Simulation summary

crystal  symmetry  functional  remark  result
BaCu3O4  Cmmm  HSEsol  doubtful  computed max. energy gap near EF 2.472 eV; computed energy gap between occupied and unoccupied states 2.472 eV; largest local magnetic moment (spin contribution) 0.637 μB
Ta4AuC3  P63/mmc  HSE06 hybrid DFT  -  density of states within about 0.4 eV of the Fermi energy 0.325 states/eV per atom; GH 130.6 GPa; E_VRH 338.0 GPa; c11 500.9 GPa; c12 167.4 GPa; c13 177.0 GPa